[r2SCAN ΔSCF on r2SCAN+rVV10 geometries] clean (-111)-oriented monoclinic HfO2 surface, surface Hf atom (bonded to 6 O, and to N of the adsorbate; 0.8 Å below the adsorbate-free surface's top heavy atom; one of 2 alike) beside intact adsorbed Ta(NMe2)5, adsorbed at a surface density of 0.76 × 10¹⁴ per cm² (remark: its lab check passed, but had no case like this; partly dissociated, with a bond stretched by over 18%; its calibration, in a metal, may not carry over; less sure for a transition metal in a compound): Hf 4f7/2 binding energy (referenced to the vacuum level of the adsorbate-free surface, calibrated to one measured line) = 21.45 eV
[ωB97X-D3(BJ) (ωB97X-V for some structures)] gas-phase reaction MoO2(acac)2 + SiH(NH2)3 → MoH(O)2(acac) + Si(NH2)3(OC(CH3)(CHC(O)(CH3))), second reactant: a molecular model of a hydride on nitride; surface modeled: silicon nitride; acac: acetylacetonate: ΔS‡(298 K, 1 bar) relative to separated reactants on the singlet surface = -196.9 J/(mol K), zero-point energy correction to the activation enthalpy from separated reactants (singlet pathway) = 1.3 kJ/mol